First-principles data

At the optB86b-vdW level, monolayer HfSe2 on a polar monolayer of α-In2Se3-type In2S3 (1×1 on 1×1 cells, the polar layer strained to fit, as the polar layer's dipole switches from away from HfSe2 to toward it) (remark: not checked against measurements; rough, as the gap is nearly or fully closed) shows a change in the electrostatic potential step ΔV (vacuum above minus vacuum below) of 2.858 V.

At the optB86b-vdW level, monolayer GaSe-type AlTe on a polar monolayer of α-In2Se3-type In2S3 (1×1 on 1×1 cells, the polar layer strained to fit, as the polar layer's dipole switches from away from GaSe-type AlTe to toward it) (remark: not checked against measurements; rough, as the gap is nearly or fully closed) shows a change in the electrostatic potential step ΔV (vacuum above minus vacuum below) of 2.094 V and a change in the mean electrostatic potential at GaSe-type AlTe's atoms relative to the polar layer's of 0.864 V.